Computed values

Q: What does G0W0@r²SCAN give for monoclinic KNaAl2Te2S2 (space group #15) (against: water)?
A: The computed Eg (G0W0) is 3.86 eV.

Task: estimate the PBEsol result for half-Heusler TaPtGa.
Answer: E_form -0.58 eV atom⁻¹